Simulation summary

We ran PET-OMat-S (machine-learned potential) on tetragonal MnFe2Ni (space group P4mm, no. 99) and found that its atomic volume is 10.8 A^3/atom.
When ZrTa2W2Cr (space group C2/m) is calculated with DFT (PBE), the atomic volume is 17.5 A^3/atom.